{"formula": "clean copper (111) versus OH-terminated amorphous SiO₂ (4.1 OH/nm²)", "case": "initial uptake of trimethylaluminium after the inhibitor (dimethylamino)trimethylsilane (100 Pa; a full layer wherever it stays), precursor at 10 Pa", "xc": "transition-state theory on r²SCAN+rVV10 (no better than guessing on published processes)", "remark": "this method missed its lab check on sticking probabilities; first steps on ideal surfaces, not a film's selectivity; one patch of a glass that a learned potential made; the limits are for a further step that takes 1 s or no time; the slab has a lower form; this approach missed its lab check on selectivity; uptake on Cu(111) may be too high; uptake on SiO2 is rough", "lower limit of log10 r_uptake(Cu(111)) − log10 r_uptake(SiO₂) at 150 °C": 10.7, "lower limit of log10 r_uptake(Cu(111)) − log10 r_uptake(SiO₂) at 250 °C": 9.2, "maximum log10 ratio of uptake rates, Cu(111) over SiO₂, at 150 °C (upper bound)": 13.3, "maximum log10 ratio of uptake rates, Cu(111) over SiO₂, at 250 °C (upper bound)": 12.2}